DFT results

Compound & Symmetry & Case & Functional & Result & measured \\
\hline
wolframite InTaO4 & P2/c & (001) surface, 5.2 Å film & PBEsol & average distance from each atom to its closest neighbor 1.909 Å; vertical distance between the film's topmost and bottommost nuclei 4.288 Å; minimum atomic pair distance r$_{min}$ 1.822 Å & - \\
Ca$_{3}$Ag$_{2}$Al$_{9}$ & No. 12 & tin substituting for aluminum (Sn$_{Al}$) (8-fold site), 1 in 18 & LDA & density of states N(E) averaged over approximately E$_{F}$ ± 0.4 eV 0.311 states/eV per atom & - \\
hexagonal close-packed Ba (10$\bar{1}$0) & - & 7.5 Å film & HSE06 & calculated E$_{g}$ 0.00 eV & bulk Ba (phase not stated): band gap 0 eV (metallic, no gap) \\
Hf$_{2}$Zr$_{4}$CN$_{5}$ & No. 47 & oxygen substituting for nitrogen (O$_{N}$) (site 1 of 3), 1 in 20 & r2SCAN & energy of substitution -1.39 eV & - \\